First-principles data

Q: What does PBEsol give for ordered In0.4Ga0.2Al0.4As0.2Sb0.8 (space group C2, No. 5)?
A: The energy of mixing from Ga3Al2AsSb4 and In3Al2AsSb4 in the Imm2 structure is 3.552 meV/atom.